Simulation summary

According to r²SCAN-D4/SMD//B3LYP-D4, OH⁻-mediated Si–N bond breaking in the Si(OH)3-NH2 cluster model of silicon nitride in water (2 additional explicit water molecules, 1 M etchant, associative mechanism) (remark: this method missed its lab check; ωB97M-V's Si-N barriers are far below those from measured etch rates) has an effective activation Gibbs energy at 25 °C (maximum rise above the lowest preceding minimum, reactants included) of 46.0 kJ/mol and a decadic logarithm of the Eyring–Polanyi rate per bond in s⁻¹ at 25 °C with etchant at 1 mol dm⁻³ of 4.7.
At the RPBE on r²SCAN geometries level, Na_i in amorphous Ti47N33O20 (starting positions at the largest voids, after relaxation, mean over sites) (remark: the same calculation in r2SCAN missed its lab check; a learned potential made the glass; other atoms move most in some hops; single hops understate the barrier to diffusion) shows a migration barrier of the lowest-energy single hop, relative to its starting site of 0.96 eV and an E_sol(TS) of the lowest-barrier hop, ref. bulk Na of 1.78 eV.